Simulation summary

Crystal & Symmetry & Theory & Result \\
\hline
CoPt14Zn & Amm2 & r²SCAN & volume 15 Å³/atom \\
tetragonal hafnium iron phosphide Hf$_4$FeP & P4/mcc, tetragonal & r²SCAN & mean Bader basin volume (Hf) 17.5 Å³; mean Bader basin volume (Fe) 18.5 Å³; mean Bader basin volume (P) 19.6 Å³ \\
Ru4Ir3 & P63/m & r²SCAN & wavelength (dip in reflectance) 670 nm; reflectance (dip in reflectance) 64 % \\
orthorhombic intermetallic PtAu$_5$ & Cmmm, orthorhombic & r²SCAN & volume 17 Å³/atom \\
monoclinic KCaI$_2$Br & P2$_1$/m, monoclinic & r2SCAN+rVV10 shifted to the HSE06 gap & onset of direct absorption at 1 per μm 5.29 eV; calculated onset above band gap 0.50 eV; onset of direct absorption at 10 per μm 5.65 eV; direct absorption at 589 nm 0.00 per μm; efficiency of an ideal solar cell 0.5 μm thick by direct absorption 0.0 % \\
tetragonal intermetallic Mg$_3$Ag$_4$Al & I4/mmm, tetragonal & r²SCAN & colour CIELAB (L*) 86; colour CIELAB (a*) -4; colour CIELAB (b*) -8; colour CIELAB (C*) 9 \\
NiSi(BO3)2 & R-3 & r2SCAN+U shifted to the HSE06 gap & refractive index at 589 nm (across c) 1.82; refractive index at 589 nm (along c) 1.75 \\
monoclinic Ga$_2$Se$_2$S & Cc, monoclinic & r²SCAN & distance to the next valence band 0.61 eV \\